| formula | symmetry | system | functional | remark | result |
|---|---|---|---|---|---|
| diamond cubic elemental silicon | - | Zn_Si-Ni_i, total spin moment of 2 μB in the 0 charge state and 1 μB in the -1 charge state | DD-r²SCAN | the spin is unsure; such values missed their lab check | Eem for electron capture at q = 0 (vertical, if radiative) 0.35 eV; optical ionization energy (vertical) for electron detrapping from charge -1 0.53 eV; Eem^vert (h⁺ capture, initial q = -1) 0.62 eV; vertical photoionization energy for hole emission from charge state 0 0.80 eV |
| m-hafnium dioxide | - | Li_Hf defect, total spin moment of 2 μB in the +1 charge state and 1 μB in the 0 charge state | HISS | the same atoms are lower as another defect; such values missed their lab check | Eem for electron capture at q = +1 (vertical, if radiative) 3.71 eV |
| monoclinic gallia | - | V_O-V_O, O sites: CN = 3 to Ga, d_avg = 1.91 Å, and CN = 4 to Ga, d_avg = 2.01 Å, M = 1 μB (q = +3), 0 μB (q = +2), metastable at q = +2 | HISS | one charge is never the lowest (negative U); the pair isn't bound at some charges; such values missed their lab check | Eem for electron capture at q = +3 (vertical, if radiative) 1.40 eV; optical ionization energy (vertical) for electron detrapping from charge +2 4.45 eV |
| 4H-carborundum | - | C_i defect, total spin moment of 0 μB in the +2 charge state and 1 μB in the +1 charge state | DFT-r2SCAN | such energies were too low in their lab check | Eem for electron capture at q = +2 (vertical, if radiative) 1.50 eV; optical ionization energy (vertical) for electron detrapping from charge +1 2.44 eV; Eem^vert (h⁺ capture, initial q = +1) 0.17 eV; vertical photoionization energy for hole emission from charge state +2 1.10 eV |
| alpha-quartz SiO2 | P3221 | Bi on Si's site, net spin 1 μB at charge 0 and 0 μB at charge -1 | HISS | such values missed their lab check | Eem for electron capture at q = 0 (vertical, if radiative) 3.60 eV; optical ionization energy (vertical) for electron detrapping from charge -1 6.59 eV; Eem^vert (h⁺ capture, initial q = -1) 2.38 eV; vertical photoionization energy for hole emission from charge state 0 5.37 eV |
| beta-trisilicon tetranitride | P6_3/m | Au_Si defect, total spin moment of 1 μB in the 0 charge state and 0 μB in the -1 charge state | DFT-r2SCAN | the spin is unsure; such energies were too low in their lab check | Eem for electron capture at q = 0 (vertical, if radiative) 3.57 eV; optical ionization energy (vertical) for electron detrapping from charge -1 4.65 eV; Eem^vert (h⁺ capture, initial q = -1) 0.33 eV; vertical photoionization energy for hole emission from charge state 0 1.42 eV |